Simulation summary

Formula & Space group & Case & Functional & Remark & Result \\
\hline
BN & F-43m & Co on B's site, charge +1, spin 1/2, about Cs symmetry, nucleus: Co with 4 N at 1.74 to 1.75 Å, part of the defect and with the most spin & HSE06 hybrid DFT & not checked against measurements & ⁵⁹Co nuclear quadrupole coupling constant -114 MHz; quadrupolar asymmetry parameter η$_Q$ 0.66 \\
anatase TiO$_2$ & I4$_1$/amd, no. 141 & cobalt substitutional on titanium, charge -1, spin 2, about Cs symmetry, nucleus: Co with 6 O at 1.88 to 2.09 Å, part of the defect and with the most spin & PBEsol on HSE06 geometries & not checked against measurements & ⁵⁹Co nuclear quadrupole coupling constant 171 MHz \\
rutile SnO$_2$ & - & cobalt substitutional on tin, charge 0, spin 1/2, about D2h symmetry, nucleus: Co with 6 O at 1.91 to 1.93 Å, part of the defect and with the most spin & PBEsol on HSE06 geometries & not checked against measurements & ⁵⁹Co nuclear quadrupole coupling constant -105 MHz \\
HfSiO4 & I41/amd & Co on Hf's site, charge 0, spin 5/2, about Cs symmetry, nucleus: Co with 6 O at 1.98 to 2.12 Å, part of the defect and with the most spin & DD-PBE0 on HSE06 geometries & not checked against measurements & ⁵⁹Co nuclear quadrupole coupling constant 197 MHz \\